{"compound": "potassium lithium copper chloride (KLiCu2Cl4)", "space_group": "#23", "system": "(001) surface, 8.0 Å thick film", "method": "rev-vdW-DF2", "remark": "doubtful: the result may owe much to the strain of another method's geometry", "calculated E_g (direct) [eV]": 2.355}
{"compound": "Mn3ReO6", "space_group": "P21/c", "method": "PET-OMat-S (machine-learned potential)", "remark": "not the ground state", "lowest zone-centre optic mode frequency (negative when imaginary) [cm^-1]": 28.74}
{"compound": "barium palladium arsenide (Ba2Pd3As3)", "space_group": "#71", "system": "neutral barium-site vacancy (next to 6 As and 8 Pd), 32-atom supercell, referenced to the pure elements", "method": "DFT (PBEsol)", "formation enthalpy [eV]": 4.23}
{"compound": "Ge3Te4", "space_group": "#12", "system": "(110) surface, 11.4 Å thick film", "method": "DFT (LDA)", "calculated band-gap energy [eV]": 0.00}
{"compound": "sodium tetrathiotantalate", "space_group": "#121", "system": "(100) surface, 12.3 Å thick film", "method": "hybrid DFT (HSE06)", "⟨d_NN⟩ [Å]": 2.425, "height difference between the highest and lowest nuclei in the film [Å]": 11.56, "closest atom–atom distance [Å]": 2.244}
{"compound": "BaHfN2", "space_group": "P4/nmm", "system": "Ti substituting for Hf, 1 in 8", "method": "SevenNet-l3i5 (machine-learned potential)", "substitutional energy [eV]": 0.41}
{"compound": "Hf3Si2", "space_group": "P4/mbm", "system": "Zn substituting for Si, 1 in 12", "method": "DFT (PBEsol)", "N(E) within ~0.4 eV of E_F [states/eV per atom]": 0.679}
{"compound": "hafnium indium sulfide (Hf6In2S)", "space_group": "#225", "system": "indium-site tin, 1 out of 8", "method": "hybrid DFT (HSE06)", "calculated E_LUMO − E_HOMO [eV]": 0.000}
{"compound": "calcium platinum hydride (CaPtH4)", "system": "film, in (001) orientation,, approximately 10 Å thick, indexed in the unit cell of the ordered structure", "method": "DFT (PBEsol)", "electron affinity [eV]": 4.59}
{"compound": "francium astatide", "space_group": "#221", "system": "astatine-site iodine, 1 out of 16", "method": "LAK", "remark": "doubtful: it includes the strain energy of another functional's geometry", "substitutional energy [eV]": -0.25}
{"compound": "SnGe7Si4", "space_group": "Pm", "system": "neutral H interstitial, 24-atom cell, from the pure elements", "method": "DFT (PBEsol)", "remark": "doubtful", "formation enthalpy [eV]": 1.23}
{"compound": "cinnabar-type mercury selenide", "system": "selenium-site silicon, 1 out of 12", "method": "HSE06+D3(BJ)", "remark": "doubtful: it includes the strain energy of another functional's geometry", "substitutional energy [eV]": 2.65}
{"compound": "ordered Mg0.75Cd0.25O", "space_group": "#31", "system": "magnesium-site copper (site 2 of 2), 1 out of 12", "method": "DFT (PBEsol)", "net magnetic moment of the simulation cell (spin only) [μB]": 1, "largest atomic spin magnetic moment [μB]": 0.592}
{"compound": "AuCuGa2O4", "space_group": "P-6m2", "system": "(11-20) surface, 7.5 Å film", "method": "hybrid DFT (HSE06)", "electron affinity [eV]": 3.71}
{"compound": "RbPdCuF5", "space_group": "Imma", "system": "neutral Pd vacancy, 32-atom cell, from the pure elements", "method": "DFT (PBEsol)", "formation enthalpy [eV]": 1.32}
{"compound": "Y2Pt2Sn", "space_group": "P4/mbm", "system": "(100) surface, 7.6 Å film", "method": "DFT (LDA)", "vacuum work function [eV]": 3.70}
{"compound": "ordered Si0.5Sn0.5", "space_group": "#156", "method": "hybrid DFT (HSE06)", "calculated largest E_g near the Fermi energy [eV]": 0.834, "calculated E_LUMO − E_HOMO [eV]": 0.834}
{"compound": "La-Co-Ag compound La2CoAg", "space_group": "#11", "method": "DFT (PBEsol)", "N(E) within ~0.2 eV of E_F [states/eV per atom]": 0.748}
{"compound": "RhPt5Zn6", "space_group": "P2/m", "system": "neutral Zn vacancy (next to 7 Pt, 1 Rh and 4 Zn), 24-atom cell, from the pure elements", "method": "PET-OMAD-S (machine-learned potential)", "formation enthalpy [eV]": 2.24}
{"compound": "La-Nb-Al compound LaNb2Al4", "space_group": "#139", "system": "neutral lanthanum-on-niobium antisite defect, 28 atoms/cell", "method": "hybrid DFT (HSE06)", "N(E) within ~0.4 eV of E_F [states/eV per atom]": 0.475}
{"compound": "magnesium zirconium titanium oxide (Mg2ZrTiO6)", "space_group": "#146", "method": "hybrid DFT (HSE06)", "calculated band-gap energy [eV]": 5.43}
{"compound": "niobium boride (Nb2B3)", "space_group": "#63", "system": "(001) surface, 7.8 Å thick film", "method": "vdW-DF-C09", "remark": "doubtful: it includes the strain energy of another functional's geometry", "E_surf [J/m^2]": 3.69}
{"compound": "RuIr5", "space_group": "Cmmm", "system": "(100) surface, 5.7 Å film", "method": "DFT (LDA)", "remark": "doubtful: it includes the strain energy of another functional's geometry", "E_surf [J/m^2]": 4.00}
{"compound": "MgSb4Te7", "space_group": "#164", "system": "neutral antimony-site vacancy (site 1 of 2), 48 atoms/cell", "method": "r²SCAN+D3(BJ)", "average outward movement of the atoms coordinating the defect site [Å]": -0.039, "largest atomic shift in the host crystal [Å]": 0.282}
{"compound": "Sn3PtS5Se3", "space_group": "#6", "system": "sulfur-site tellurium (site 1 of 5), 1 out of 10", "method": "vdW-DF3-opt2", "remark": "doubtful: it includes the strain energy of another functional's geometry", "substitutional energy [eV]": 0.86}
{"compound": "Li2BaGeO4", "space_group": "#121", "system": "(100) surface, 10.8 Å thick film", "method": "BEEF-vdW", "electron affinity [eV]": 3.19}
{"compound": "Ti-Ir compound TiIr2", "space_group": "#12", "system": "iridium-site silver (next to 7 Ir and 5 Ti), 1 out of 24", "method": "r²SCAN+rVV10", "remark": "doubtful: it includes the strain energy of another functional's geometry", "substitutional energy [eV]": 1.77}
{"compound": "Ti-Au compound TiAu8", "space_group": "#139", "method": "SevenNet-0 (machine-learned potential)", "arithmetic mean of the Voigt and Reuss shear moduli [GPa]": 10.64, "Hill Young's modulus E_H [GPa]": 31.13, "c11 [GPa]": 150.6, "c12 [GPa]": 136.3, "c13 [GPa]": 134.8, "c33 [GPa]": 155.7}
{"compound": "wolframite-type ScNbO4", "space_group": "P2/c", "system": "(110) surface, 11.0 Å film", "method": "DFT (LDA)", "E_vac − E_VBM [eV]": 6.97}
{"compound": "URuGa", "space_group": "P31m", "system": "neutral Ru vacancy (next to 3 Ga and 6 U), 27-atom cell", "method": "DFT (r2SCAN)", "remark": "doubtful", "net magnetic moment of the simulation cell (spin only) [μB]": 12.82}
{"compound": "zirconium tin oxide (ZrSnO4)", "space_group": "#15", "method": "hybrid DFT (HSE06)", "calculated E_g (direct) [eV]": 5.303}
{"compound": "Ru-Sn compound Ru5Sn7", "space_group": "#107", "system": "tin-site bismuth (site 3 of 3), 4.76% Bi doping", "method": "DFT (r2SCAN)", "remark": "doubtful: the average over energy may be far from the value at the Fermi level itself, and can even change the other way", "N(E) within ~0.4 eV of E_F [states/eV per atom]": 0.664}